unpassivated silicon (100) in the p(2×2) tilted-dimer structure, Si atom (in C6H16NSi; bonded to 2 H and N, and to Si of the surface) of reacted SiH3(NiPr2) (split into C6H16NSi (on Si) and H (on Si)), 0.85 nm⁻² coverage
functional: r2SCAN on r2SCAN+rVV10 geometries
remark: other products may be lower
ground-state partial charge on Si from Bader analysis: 1.77 e
q_Bader(Si) with the core hole (hole charge included): 1.02 e
core-hole-induced increase in the adsorbate's Bader electron count (overestimates CT): 0.71

β-Si3N4 in P63/m, P on Si's site next to P on Si's site, charge -2
functional: DFT-r2SCAN
Bader atomic charge at a single Si site (distance to defect centre: 3.7 Å): 3.08 e
Bader atomic charge at a single N site (distance to defect centre: 3.8 Å): -2.25 e
Bader atomic charge at a single Si site (distance to defect centre: 4.0 Å): 3.08 e

dried non-crystalline SiO2 with strained, surface-exposed Si and free OH at an areal density of 1.4 nm⁻², surface Si atom (bonded to 3 O, and to N of the adsorbate; 1.0 Å below the adsorbate-free surface's top heavy atom) beside reacted trisilylamine (split into H6NSi2 (on Si) and SiH3 (on O)), 0.69 nm⁻² coverage
functional: r2SCAN on r2SCAN+rVV10 geometries
remark: one small patch, and a learned potential made the glass; the surface is metastable, as it has a lower form; other products may be lower
ground-state partial charge on Si from Bader analysis: 3.19 e
q_Bader(Si) with the core hole (hole charge included): 3.36 e

uncovered (111) face of CoSi2 with a terminal silicon–cobalt–silicon trilayer, surface Si atom (bonded to 3 Co, and to C of the adsorbate; 0.2 Å above the adsorbate-free surface's top heavy atom) beside intact adsorbed CF, 0.91 nm⁻² coverage
functional: r2SCAN on r2SCAN+rVV10 geometries
remark: at best metastable, as a reacted form is lower; a bond of the surface opens
ground-state partial charge on Si from Bader analysis: 0.82 e
q_Bader(Si) with the core hole (hole charge included): -0.02 e

bare (010) surface of NiSi (space group Pnma, b < a and b < c), surface Si atom (bonded to 4 Ni and Si, and to Cl of the adsorbate; level with the adsorbate-free surface's top heavy atom) beside intact adsorbed AlCl3, 0.89 nm⁻² coverage
functional: r2SCAN on r2SCAN+rVV10 geometries
remark: the thin slab distorts; the surface is metastable, as it has a lower form
ground-state partial charge on Si from Bader analysis: 0.63 e
q_Bader(Si) with the core hole (hole charge included): -0.12 e